BaZnMnTe3 in Cmcm / r2SCAN+rVV10 / r.m.s. amplitude of vibration of barium parallel to the a axis at 298 K 0.104 Å / √⟨u_b²⟩ of Ba at 298 K 0.124 Å / 298 K rms displacement ⟨u_c²⟩^(1/2) of barium atoms 0.158 Å / r.m.s. amplitude of vibration of zinc parallel to the a axis at 298 K 0.117 Å / √⟨u_b²⟩ of Zn at 298 K 0.123 Å / 298 K rms displacement ⟨u_c²⟩^(1/2) of zinc atoms 0.126 Å
NbO(PO4) in Pna21 / r2SCAN / spontaneous polarization 0.8 μC cm⁻² / barrier height for polarisation switching, upper bound 0.2 meV atom⁻¹ / upper bound on the polar well depth 0.2 meV atom⁻¹ / total-energy difference E(nonpolar reference) − E(polar) 0.2 meV atom⁻¹
YCuOSe in P4/nmm / r2SCAN / average frequency weighted by the Y partial VDOS 175 cm⁻¹ / average frequency weighted by the Cu partial VDOS 91 cm⁻¹ / average frequency weighted by the O partial VDOS 434 cm⁻¹ / average frequency weighted by the Se partial VDOS 140 cm⁻¹
ScSe2 in C2/m, hole transport / r2SCAN + spin-orbit coupling (remark: The undoped crystal's own electrons and holes change the coefficient by 10 μV/K or more up to 10¹⁹ per cm³ at 600 K and up to 10¹⁹ at 900 K, and the second set's often at heavier doping and lower temperature too. Those values hang on the gap, and on giving electrons and holes the same relaxation time. r2SCAN usually makes a gap too narrow. HSE06 gives these bands a gap of 0.87 eV) / (PF/τ)_max (300 K) 5.1 ×10¹⁰ W/(m K² s) / (PF/τ)_max (600 K) 19 ×10¹⁰ W/(m K² s) / (PF/τ)_max (900 K) 36 ×10¹⁰ W/(m K² s)